Calculated properties

The Cs_K defect in potassium copper antimonide (K₂CuSb) (space group Cmcm) (substituted fraction x = 1/16) was studied in r²SCAN, where its cell parameter a equals 10.63 Å, its b equals 7.935 Å, its c-axis length equals 6.268 Å, its ⟨dNN⟩ (dopant site, 15-fold coordination) equals 3.908 Å and its ΔV_atom/V_atom equals 1.566 %.
Within GGA-PBEsol, the Mn_Fe defect (next to 4 B, 5 Co and 6 Fe) in iron cobalt boride (Fe₅Co₃B₄) (space group Amm2) (substituted fraction x = 1/15) is found to have a cell parameter a of 6.968 Å, a b of 4.135 Å, a c-axis length of 7.103 Å, a ⟨dNN⟩ (dopant site, 15-fold coordination) of 2.444 Å and a ΔV_atom/V_atom of -0.146 %.
yttrium aluminum nitride (YAlN₂) (space group Pna2₁) was studied in HSE, where its cell parameter a equals 5.959 Å, its b equals 6.993 Å and its c-axis length equals 5.237 Å.
K4HClBr2 (space group P2/m) was studied in HSE, where its cell parameter a equals 7.816 Å, its b equals 4.517 Å and its c-axis length equals 7.848 Å.
Within r²SCAN, intermetallic Sc₄CoZnGa₂ (space group R-3m) is found to have a cell parameter a of 4.666 Å and a c-axis length of 22.82 Å.
CuIn2Sn2 (space group C2/c) was studied in GGA-PBEsol, where its cell parameter a equals 6.402 Å, its b equals 11.50 Å and its c-axis length equals 6.218 Å.
Within r²SCAN, the Sc_Mg defect in ringwoodite (magnesium orthosilicate) (substituted fraction x = 1/8) is found to have a cell parameter a of 8.143 Å, a ⟨dNN⟩ (dopant site, 6-fold coordination) of 2.153 Å and a ΔV_atom/V_atom of 3.067 %.
Within r²SCAN, RuCoNi2Si8 (space group I4/mmm) is found to have a cell parameter a of 5.429 Å and a c-axis length of 10.82 Å.
titanium iron arsenide (Ti₄Fe₂As₃) (space group Amm2) was studied in r²SCAN, where its cell parameter a equals 3.469 Å, its b equals 11.50 Å, its c-axis length equals 6.601 Å, its density equals 6.659 g/cm^3, its mean NN distance equals 2.494 Å and its average distance from Ti to its 11 nearest neighbors equals 2.781 Å.
The P_S defect (site 1 of 2) in Y₄CS₃ (space group I4/mmm) (substituted fraction x = 1/12) was studied in r²SCAN, where its cell parameter a equals 5.456 Å, its c-axis length equals 10.90 Å, its ⟨dNN⟩ (dopant site, 6-fold coordination) equals 2.783 Å and its ΔV_atom/V_atom equals 0.505 %.
Within GGA-PBEsol, the Gd_Sr defect (4-fold site) in SrHfO₃ (strontium hafnate) (space group Cmcm) (substituted fraction x = 1/8) is found to have a cell parameter a of 8.073 Å, a b of 8.132 Å, a c-axis length of 8.187 Å, a ⟨dNN⟩ (dopant site, 4-fold coordination) of 2.378 Å and a ΔV_atom/V_atom of -0.555 %.
The Ni_In defect in CuAu-ordered copper indium sulfide (substituted fraction x = 1/8) was studied in r²SCAN, where its cell parameter a equals 3.898 Å, its c-axis length equals 5.444 Å, its ⟨dNN⟩ (dopant site, 4-fold coordination) equals 2.262 Å and its ΔV_atom/V_atom equals -2.535 %.
CrNbCN (space group R3m) was studied in GGA-PBEsol, where its cell parameter a equals 3.059 Å, its c-axis length equals 14.39 Å, its density equals 7.302 g/cm^3, its mean NN distance equals 2.082 Å and its shortest nearest-neighbor distance equals 1.993 Å.
Within r²SCAN, the Ag_Hf defect (14-fold site) in hafnium aluminum nitride (Hf₃AlN) (space group Cmcm) (substituted fraction x = 1/18) is found to have a cell parameter a of 3.269 Å, a b of 11.38 Å, a c-axis length of 8.957 Å, a ⟨dNN⟩ (dopant site, 2-fold coordination) of 2.474 Å and a ΔV_atom/V_atom of 0.311 %.
Within r²SCAN, Na substituting for Mg (site 1 of 2) in CsMgH3 (space group R-3m) (8.33% Na) is found to have a cell parameter a of 6.233 Å, a c-axis length of 22.52 Å, a ⟨dNN⟩ (dopant site, 6-fold coordination) of 2.223 Å and a ΔV_atom/V_atom of 1.499 %.
Ni substituting for Zn in Sr3ZnN (space group R-3m) (1 in 7) was studied in r²SCAN, where its cell parameter a equals 7.381 Å, its c-axis length equals 9.044 Å, its ⟨dNN⟩ (dopant site, 12-fold coordination) equals 3.648 Å and its ΔV_atom/V_atom equals -0.880 %.
Ir substituting for Ru in BaRuIn3 (space group R-3m) (1 in 7) was studied in r²SCAN, where its cell parameter a equals 7.336 Å, its c-axis length equals 8.981 Å, its ⟨dNN⟩ (dopant site, 6-fold coordination) equals 2.606 Å and its ΔV_atom/V_atom equals 0.052 %.
KAg2 (space group P63/mmc) was studied in r²SCAN, where its cell parameter a equals 5.810 Å, its c-axis length equals 9.888 Å, its density equals 5.856 g/cm^3, its mean NN distance equals 3.070 Å and its shortest nearest-neighbor distance equals 2.875 Å.
The Ni_As defect in CdAs₂ (cadmium diarsenide) (space group I4₁22) (substituted fraction x = 1/16) was studied in r²SCAN, where its cell parameter a equals 8.031 Å, its c-axis length equals 4.684 Å, its ⟨dNN⟩ (dopant site, 4-fold coordination) equals 2.481 Å and its ΔV_atom/V_atom equals -1.013 %.
ordered Sn₀.₅Ge₀.₅Se₀.₂₅S₀.₂₅Te₀.₅ (space group Pm) was studied in r2SCAN+rVV10, where its cell parameter a equals 4.714 Å, its b equals 4.066 Å, its c-axis length equals 11.33 Å, its density equals 5.725 g/cm^3, its mean NN distance equals 2.672 Å and its average S nearest-neighbor distance equals 2.524 Å.
Within r²SCAN, Pt5NiGeSi2 (space group Amm2) is found to have a cell parameter a of 3.562 Å, a b of 11.50 Å, a c-axis length of 6.382 Å, a density of 14.77 g/cm^3, a mean NN distance of 2.391 Å and a shortest nearest-neighbor distance of 2.314 Å.
The Nb_Ti defect in titanium molybdenum sulfide (TiMoS₄) (space group P-6m2) (dopant: Nb, 25%) was studied in r2SCAN+D3(BJ), where its cell parameter a equals 3.243 Å, its c-axis length equals 12.18 Å, its ⟨dNN⟩ (dopant site, 6-fold coordination) equals 2.433 Å and its ΔV_atom/V_atom equals 0.382 %.
When CdSnO3 (perovskite type, Pnma) is measured, the density is 7.615 g/cm³ (X-ray cell volume). Within HSE, CdSnO3 (space group R3c) is found to have a cell parameter a of 5.515 Å, a c-axis length of 14.06 Å, a density of 7.509 g/cm^3, a mean NN distance of 2.078 Å and a shortest nearest-neighbor distance of 2.046 Å.
Within GGA-PBEsol, a slab cut parallel to the (10-10) plane of barium titanium manganese selenide (Ba₂TiMnSe₆) (slab thickness of about 12 Å) (remark: not the ground state) is found to have a cell parameter a of 5.844 Å, a b of 6.909 Å, a mean NN distance of 2.613 Å and an out-of-plane distance between the outermost atoms of 10.10 Å.